DFT results

Within DFT-r2SCAN, SrYAl3O7 [Cmm2] (remark: signs depend on the cell's orientation) is found to have a piezoelectric stress coefficient (e15) of -0.48 C/m², a piezoelectric stress coefficient (e24) of 0.69 C/m², a piezoelectric stress coefficient (e31) of 0.15 C/m², a piezoelectric stress coefficient (e32) of 0.27 C/m² and a piezoelectric stress coefficient (e33) of 0.34 C/m².
ZnBeS2 [R3m] was studied in DFT-r2SCAN (remark: signs depend on the cell's orientation), where its piezoelectric stress coefficient (e15) equals 0.04 C/m², its piezoelectric stress coefficient (e22) equals 0.10 C/m², its piezoelectric stress coefficient (e31) equals -0.02 C/m² and its piezoelectric stress coefficient (e33) equals 0.02 C/m².
Within r2SCAN+rVV10 and r2SCAN, Cu$_4$HfTe$_4$ [No. 121] (remark: signs depend on the cell's orientation) is found to have a piezoelectric stress coefficient (e14) of 0.01 C/m² and a piezoelectric stress coefficient (e36) of -0.03 C/m².
Within r2SCAN+rVV10 and r2SCAN, ordered AlSb$_{0.5}$P$_{0.5}$ [No. 122] (remark: signs depend on the cell's orientation) is found to have a piezoelectric stress coefficient (e14) of 0.04 C/m² and a piezoelectric stress coefficient (e36) of 0.05 C/m².
CaHfSi$_2$O$_7$ [No. 5] was studied in DFT-r2SCAN (remark: signs depend on the cell's orientation), where its piezoelectric stress coefficient (e14) equals 0.75 C/m², its piezoelectric stress coefficient (e16) equals 0.46 C/m², its piezoelectric stress coefficient (e21) equals 0.06 C/m², its piezoelectric stress coefficient (e22) equals -0.15 C/m², its piezoelectric stress coefficient (e23) equals -0.25 C/m² and its piezoelectric stress coefficient (e25) equals 0.08 C/m².
Ga$_2$Te$_2$Se [No. 9] was studied in r2SCAN+rVV10 and r2SCAN (remark: signs depend on the cell's orientation), where its piezoelectric stress coefficient (e11) equals 0.17 C/m², its piezoelectric stress coefficient (e12) equals 0.03 C/m², its piezoelectric stress coefficient (e13) equals -0.01 C/m², its piezoelectric stress coefficient (e15) equals 0.10 C/m², its piezoelectric stress coefficient (e24) equals 0.10 C/m² and its piezoelectric stress coefficient (e26) equals 0.07 C/m².
CuH$_{10}$C$_{10}$P$_2$O$_2$I [No. 5] was studied in r2SCAN+rVV10 and r2SCAN (remark: signs depend on the cell's orientation), where its piezoelectric stress coefficient (e34) equals -0.02 C/m² and its piezoelectric stress coefficient (e36) equals 0.02 C/m².
ordered Mg$_{0.5}$Cd$_{0.5}$S [No. 33] was studied in DFT-r2SCAN (remark: signs depend on the cell's orientation), where its piezoelectric stress coefficient (e15) equals -0.20 C/m², its piezoelectric stress coefficient (e24) equals -0.20 C/m², its piezoelectric stress coefficient (e31) equals -0.25 C/m², its piezoelectric stress coefficient (e32) equals -0.24 C/m² and its piezoelectric stress coefficient (e33) equals 0.49 C/m².
CdSiN$_2$ [No. 33] was studied in DFT-r2SCAN (remark: signs depend on the cell's orientation), where its piezoelectric stress coefficient (e15) equals -0.39 C/m², its piezoelectric stress coefficient (e24) equals -0.40 C/m², its piezoelectric stress coefficient (e31) equals -0.47 C/m², its piezoelectric stress coefficient (e32) equals -0.54 C/m² and its piezoelectric stress coefficient (e33) equals 0.86 C/m².
Within DFT-r2SCAN, CaTiTeO$_6$ [No. 149] (remark: signs depend on the cell's orientation) is found to have a piezoelectric stress coefficient (e14) of 0.12 C/m² and a piezoelectric stress coefficient (e22) of 0.10 C/m².
Hf2NiRuSb2 [I-42d] was studied in DFT-r2SCAN (remark: signs depend on the cell's orientation), where its piezoelectric stress coefficient (e14) equals 0.27 C/m² and its piezoelectric stress coefficient (e36) equals 0.28 C/m².
Sc11Nb3O24 [P1] was studied in DFT-r2SCAN (remark: signs depend on the cell's orientation), where its piezoelectric stress coefficient (e11) equals -0.05 C/m², its piezoelectric stress coefficient (e12) equals 0.16 C/m², its piezoelectric stress coefficient (e13) equals 0.18 C/m², its piezoelectric stress coefficient (e14) equals -0.27 C/m², its piezoelectric stress coefficient (e15) equals -0.02 C/m² and its piezoelectric stress coefficient (e16) equals 0.09 C/m².